DFT results

| formula | case | method | surface energy σ [J m⁻²] |
|---|---|---|---|
| B27 titanium monosilicide(0 0 1) slab | 5.0 Å film | DFT (PBEsol) | 2.63 |